At the Meep, on r2SCAN level, Zr$_8$C$_3$N$_4$ (C2/m) shows a wire grid polarizer contrast ratio at 365 nm of 17.8 dB and a transmittance of the wire-grid polariser at a wavelength of 365 nm of 66 %.